{"compound": "rhombohedral K2W(O2)4", "space_group": "R-3c, rhombohedral", "method": "r²SCAN", "electron eff. mass (ab plane) [m0]": 24, "electron effective mass along c [m0]": 43}
{"compound": "C6H5Cl2NO", "space_group": "P21/c", "method": "r2SCAN+rVV10", "electron effective mass along b [m0]": 1.5, "electron effective mass me* at 19° to [101] [m0]": 1.8}